First-principles data

crystal, space group, system, theory, remark, result
GaAlNSb, Cc, "oxygen substitutional on nitrogen, 1 out of 8", r2SCAN+D4, doubtful: it includes the strain energy of another functional's geometry, energy of substitution -1.85 eV
beta-ZrSi, Cmcm, "Cd substituting for Zr, 12.5% Cd", r²SCAN, -, density of states within about 0.4 eV of the Fermi energy 0.376 states/eV per atom
Cu₁₁In₉, P2/m, "zinc substitutional on indium (site 1 of 5), 1 out of 18", BLYP, doubtful: it includes the strain energy of another functional's geometry, energy of substitution -0.65 eV
InAl₅(110), P4/mmm, 8.3 Å thin film, HSE03, doubtful, density of states within about 0.2 eV of the Fermi energy 0.367 states/eV per atom
V₄GeSiN₂, P6̄m2, "neutral vanadium monovacancy (site 2 of 2), 32-atom host supercell, chemical potentials taken from the elemental phases", r2SCAN+SOC, doubtful: it includes the strain energy of another functional's geometry, energy of formation 1.12 eV
K₂Pt(311), Fm3̄m, 11.3 Å thin film, PBEsol, -, γ_surf 0.41 J/m2
AlNbO₄, P2, "phosphorus substitutional on oxygen (site 4 of 6), 1 out of 24", PBEsol, "doubtful: differences from other cells or methods may come from unequal k-meshes, smearings or other settings", maximum local spin moment 0.372 μB
Li2IrBr2Cl4, P-1, -, LDA, doubtful: it includes the strain energy of another functional's geometry, energy relative to the composition-weighted average of Li₂IrCl₆ and Li₂IrBr₆ in their R3̄ forms -2.853 meV atom⁻¹
YAgSe2, P-421m, "(100) surface, 13.2 Å film", MACE-MPA-0 (machine-learned potential), -, γ_surf 0.46 J/m2
IrPtGe, F4̄3m, "neutral germanium antisite on the platinum site, 24 atoms per supercell", r²SCAN, -, density of states within about 0.4 eV of the Fermi energy 0.271 states/eV per atom
Nb₂Ru(112̄0), P3̄m1, 4.5 Å thin film, vdW-DF2, -, electron work function 4.06 eV
NbIr, P4/mmm, "antimony substitutional on niobium, 1 out of 16", r2SCAN-L, doubtful: it includes the strain energy of another functional's geometry, energy of substitution 1.02 eV
TiIr₃, P6₃/mmc, "niobium substitutional on titanium, 1 out of 6", r2SCAN+SOC, -, density of states within about 0.4 eV of the Fermi energy 0.755 states/eV per atom
YWN3, R3c, "Se substituting for N, 1 in 24", r2SCAN50, doubtful, calculated widest gap in the density of states around EF 3.586 eV
PdAl, P213, "Mg substituting for Pd, 1 in 16", r²SCAN, -, lattice parameter a 4.887 Å; mean distance between the dopant and its 13 nearest neighbours 2.839 Å; volume change per atom 1.379 %
BaSeAsPO₈, Cm, -, PBEsol, -, enthalpy of formation -1.74 eV per atom